First-principles data

Rh2ScSn in I4/mmm by r²SCAN => formation energy per atom -0.94 eV atom⁻¹
Ir2O9PdSr4 in P1 by r²SCAN => formation energy per atom -2.01 eV atom⁻¹